HfTi2C3 (space group Immm), dilute Y solute by r2SCAN meta-GGA → solution energy of Y on the Hf site 0.65 eV, heat of solution of yttrium on the hafnium sublattice at the solubility limit 1.56 eV, relaxation volume of Y on the Hf site 5.8 Å^3